We ran MPB, on r²SCAN with the gap of HSE06 on Sc2SnTe4 (Pnma) (remark: the shortest wavelength that was tried) and found that its minimum wavelength for anomalous GVD in a waveguide is 1208 nm. When SrCdBi$_{2}$ intermetallic (I4/mmm) is calculated with r2SCAN, the atomic volume is 32 Å^3/atom. When the lithium nickel iron oxide Li$_{3}$NiFe$_{4}$O$_{8}$ (P1) is calculated with r²SCAN+U, the maximum local moment m$_{max}$ is 3.91 μ_B, the J$_{s}$ is 0.00 T and the magnetic energy difference ΔE = E$_{other}$ − E$_{FM}$ (lowest-energy other order) is -122 meV per magnetic atom. We ran anisotropic Eliashberg theory in r²SCAN on the zirconium tantalum nitride ZrTaN (P4/nmm) and found that its anisotropic Eliashberg T$_{c}$ (r2SCAN) is 4.7 K.